Within RPBE, diffusion of the pair of substitutional B and a vacancy on Si sites along the (011) twin boundary in MnP-type NiSi (remark: not checked against measurements) is found to have a defect segregation energy with respect to bulk NiSi (negative = bound) of -0.41 eV.